DFT results

AgTaP2 in R-3m by GGA-PBEsol (remark: doubtful: the k-mesh, or the interpolation on it, may be too coarse) => N(E) within ~0.2 eV of EF 0.350 states/eV per atom
fluorite-type PtAl2 by MACE-MPA-0 (machine-learned potential) (remark: without LO-TO splitting) => top zone-centre optical mode 283 cm⁻¹
hexagonal TaSi2, -0.75% isotropic strain within the (11-20) plane by GGA-PBEsol => length of lattice vector a 4.742 Å, c 6.506 Å, mass density 9.273 g/cm^3, nearest-neighbor distance averaged over all atoms 2.550 Å, shortest Si–neighbor distance in the first coordination shell 2.533 Å, maximum first-shell bond length around silicon 3.313 Å; vs experiment: unstrained TaSi2 (C40, P6222): density 9140 kg/m³, or 9.14 g/cm³; unstrained TaSi2 (CrSi2 type, P6222): a = 4.773, c = 6.552 Å
MnAs4 in P-1 by GGA-PBEsol => N(E) within ~0.4 eV of EF 0.385 states/eV per atom